Computed values

## NaLiH$_{4}$N$_{2}$ (No. 43)
PET-OMAD-S (machine-learned potential) results
remark: doubtful: the cell and its end members may not have kept one structure
mixing energy relative to NaH$_{2}$N and LiH$_{2}$N in the Fddd structure: 14.79 meV atom⁻¹